DFT results

crystal	space group	functional	intrinsic thermopower at 900 K [μV K⁻¹]
Ag2HgSiS4	Pmn21	HSE06 with spin–orbit coupling	-634